First-principles data

| Crystal | Symmetry | Method | m_e* [m₀] |
|---|---|---|---|
| Rb4Cd4O2SeS3 | P1, #1 | DFT-PBEsol | 0.23 |